rev-vdW-DF2 predicts that RhAg2Ir4 (space group Cmcm) (remark: doubtful: it includes the strain energy of another functional's geometry) has a formation energy of 0.25 eV/atom. MACE-MPA-0 (machine-learned potential) predicts that the InNbTi2(110) surface (space group P4/mmm) (film thickness 9.4 Å) has a surface energy of 1.57 J/m2.